Simulation summary

Compound; Space group; Case; Method; Remark; Result
Au₂ZnAl₂; Pmmn; (100)-oriented surface, 10.7 Å film; DFT-PBEsol; -; surface energy 1.14 J/m2
BeZn₂Te₃; P3m1; -; PET-OMAD-S+D3(BJ) (machine-learned potential); -; bulk modulus 57 GPa
Ru₂Co₅; -; (0001) thin film, about 14 Å thick ({111} on the underlying cubic axes), with Fe for the outermost Ru; DFT-HSE06; -; magnetic moment 2.26 μB/atom
ordered Rb₀.₅K₀.₅PtO₂; Amm2; (010)-oriented surface, 9.5 Å film; MACE-MPA-0 (machine-learned potential); -; surface energy 0.18 J/m2
AgSn2; I4/mmm; neutral Sn-on-Ag antisite, 27-atom cell, Ag-rich; DFT-HSE06; doubtful: it includes the strain energy of another functional's geometry; formation energy 0.19 eV
BaSr3Pd4Te4; C2; -; MGGAC; doubtful; electron effective mass 0.88 m_e
stannite-type copper zinc tin selenide; -; point defect Ir(Sn), 1 in 4; DFT-HSE06; doubtful: it includes the strain energy of another functional's geometry; substitution energy 2.52 eV
LiSrHTa₂O₇; Ama2; point defect Ru(Ta) (6-fold site), 12.5% Ru; DFT-r2SCAN; -; "calculated widest gap near the Fermi level 1.077 eV; calculated gap between filled and empty levels 1.077 eV"
Y₄BiTe₃; I4/mmm; (100)-oriented surface, 15.3 Å film; DFT-PBEsol; -; density of states within about 0.2 eV of the Fermi level 0.484 states/eV per atom
YFeCrSi₂; I4̄m2; -; DFT-PBEsol; -; magnetic moment 0.57 μB/atom
Nb5Se4; I4/m; Pt substituting for Nb (7-fold site), 1 in 15; DFT-r2SCAN; -; substitution energy 1.35 eV
ordered InP₀.₄As₀.₆; C2; point defect Te(P), 1 in 6; PET-MAD-S 1.6 (machine-learned potential); -; substitution energy -0.20 eV